With DD-r²SCAN, we obtain for Hg$_{Hf}$ in monoclinic hafnium oxide (net spin 0 μB at charge 0 and 1 μB at charge -1) (remark: a lower electronic state was found; such values missed their lab check) a vertical emission energy if radiative (electron capture at charge 0) of 0.54 eV and a vertical photoionization energy (electron release from charge -1) of 6.55 eV.

With r2SCAN meta-GGA, we obtain for N$_{i}$ in β-silicon nitride (P6$_{3}$/m) (net spin 1 μB at charge -2 and 0 μB at charge -3, in a metastable form at charge -2) (remark: one charge is never the lowest (negative U); an unsure charge correction; such energies were too low in their lab check) a vertical emission energy if radiative (electron capture at charge -2) of 2.62 eV and a vertical photoionization energy (hole release from charge -2) of 2.37 eV.

Calculations on Ag$_{Si}$ in diamond cubic silicon (net spin 1 μB at charge 0 and 2 μB at charge -1) with DD-r²SCAN (remark: the spin is unsure; such values missed their lab check) yield a vertical emission energy if radiative (electron capture at charge 0) of 0.37 eV, a vertical photoionization energy (electron release from charge -1) of 0.56 eV, a vertical emission energy if radiative (hole capture at charge -1) of 0.58 eV and a vertical photoionization energy (hole release from charge 0) of 0.78 eV.

With r2SCAN meta-GGA, we obtain for Ni$_{Si}$ in 4H-silicon carbide (on the hexagonal site of Si, net spin 1 μB at charge +1 and 2 μB at charge 0) (remark: such energies were too low in their lab check) a vertical emission energy if radiative (electron capture at charge +1) of 2.04 eV, a vertical photoionization energy (electron release from charge 0) of 2.51 eV, a vertical emission energy if radiative (hole capture at charge 0) of 0.09 eV and a vertical photoionization energy (hole release from charge +1) of 0.56 eV.

Calculations on Ge$_{N}$ in hexagonal gallium nitride (net spin 1 μB at charge 0 and 0 μB at charge -1) with DD-r²SCAN (remark: such values missed their lab check) yield a vertical emission energy if radiative (electron capture at charge 0) of 1.05 eV, a vertical photoionization energy (electron release from charge -1) of 2.15 eV, a vertical emission energy if radiative (hole capture at charge -1) of 1.54 eV and a vertical photoionization energy (hole release from charge 0) of 2.64 eV.

Calculations on Sb$_{Al}$ in alpha-alumina (net spin 0 μB at charge +2 and 1 μB at charge +1) with HSE06 hybrid DFT (remark: one charge is never the lowest (negative U); such energies were too low in their lab check) yield a vertical emission energy if radiative (electron capture at charge +2) of 1.78 eV, a vertical photoionization energy (electron release from charge +1) of 5.60 eV, a vertical emission energy if radiative (hole capture at charge +1) of 2.51 eV and a vertical photoionization energy (hole release from charge +2) of 6.33 eV.